First-principles data

formula & space group & case & functional & remark & total magnetization of the cell [μB] & maximum local spin moment [μB] \\
\hline
beryllium hydride & I-42d & neutral Vac_H, 48-atom cell & rev-vdW-DF2 & - & 0.999 & 0.186 \\
W7Mo intermetallic & P-4m2 & Mn_W (site 3 of 3), 3.57% Mn & DFT (PBEsol) & doubtful & 0.614 & 0.849 \\
MgCdZn4S6 & R3m & In substituting for Cd, 1 in 4 & r2SCAN meta-GGA & doubtful: the moment doesn't fit the electron count, so bands are partly filled on this k-mesh & 0.778 & 0.175 \\
indium gallium aluminum phosphide In4GaAl3P8 & Pm & Ge_Al (site 3 of 3), 1 in 6 & DFT (PBEsol) & doubtful: the moment doesn't fit the electron count, so bands are partly filled on this k-mesh & 0.666 & 0.105 \\